Simulation summary

At the HSE level, tetragonal V₂Nb₂CN₃ (P4mm) shows a density of states within about 0.2 eV of the Fermi energy of 0.534 states/eV per atom.
According to HSE, tetragonal Ir₅Al₄Ge (P4/mmm) (remark: doubtful) has a density of states within about 0.2 eV of the Fermi energy of 0.187 states/eV per atom.
At the HSE level, tetragonal RuCo₂Al₃ (P4/mmm) shows a density of states within about 0.2 eV of the Fermi energy of 0.191 states/eV per atom.
At the HSE level, YRhAu2 (I4/mmm) shows a density of states within about 0.2 eV of the Fermi energy of 0.232 states/eV per atom and a mean carrier speed at the Fermi energy of 6.275 10⁵ m/s.
At the r²SCAN level, monoclinic Zr₂Co₂FeNi (C2/m) (on the lattice of Zr2Co2NiPd) shows a density of states within about 0.2 eV of the Fermi energy of 0.886 states/eV per atom, a spin polarization near E_F of -20.47 % and a max. atomic spin moment m_s of 2.617 Bohr magnetons.
At the r²SCAN level, L12 NiPt₃ shows a density of states within about 0.2 eV of the Fermi energy of 1.328 states/eV per atom, a mean carrier speed at the Fermi energy of 3.452 10⁵ m/s, a spin polarization near E_F of -40.92 % and a max. atomic spin moment m_s of 1.057 Bohr magnetons.
According to HSE03+SOC, orthorhombic Nb₄C₃N (Cmmm) (on the lattice of Hf4C3N) has a density of states within about 0.2 eV of the Fermi energy of 0.262 states/eV per atom.
According to optB86b-vdW, rhombohedral TaNb₃Mo₃Al (R3) has a density of states within about 0.2 eV of the Fermi energy of 0.641 states/eV per atom.